Computed values

[r²SCAN] Ti6Ga2O in Fm-3m, (111) surface: adsorption energy of whole H2 in r2SCAN = -0.53 eV
[r²SCAN] cubic Sr₆TaO₈ in Fm-3m, (111)-oriented surface: adsorption energy of whole H2 in r2SCAN = -0.10 eV
[r²SCAN] orthorhombic NbGaGe in Fdd2, (100)-oriented surface: adsorption energy of whole H2 in r2SCAN = -0.42 eV
[r²SCAN] orthorhombic Ti₄Fe₂As₃ in Amm2, (131)-oriented surface: adsorption energy of whole H2 in r2SCAN = -0.40 eV
[r²SCAN] Sr5CaO6 in C2/m, (131) surface: adsorption energy of whole H2 in r2SCAN = -0.08 eV
[r²SCAN] orthorhombic Ti₃ZnO in Cmcm, (130)-oriented surface: adsorption energy of whole H2 in r2SCAN = -0.52 eV
[r²SCAN] monoclinic Hf₃ZrN in Cm, (001)-oriented surface: adsorption energy of whole H2 in r2SCAN = -0.47 eV
[r²SCAN] orthorhombic ScTi₂N₃ in Immm, (010)-oriented surface: adsorption energy of whole H2 in r2SCAN = -0.10 eV
[r²SCAN] tetragonal AgCuHgSnTe₄ in I-4, (100)-oriented surface: adsorption energy of whole H2 in r2SCAN = -0.06 eV
[r²SCAN] La5Tl2Bi2 in Cmce, (100) surface: adsorption energy of whole H2 in r2SCAN = -0.15 eV
[r²SCAN] cubic Gd₄As₃ in I-43d, (211)-oriented surface: adsorption energy of whole H2 in r2SCAN = -0.18 eV
[r²SCAN] orthorhombic Zr₃AlN in Cmcm, (130)-oriented surface: adsorption energy of whole H2 in r2SCAN = -0.44 eV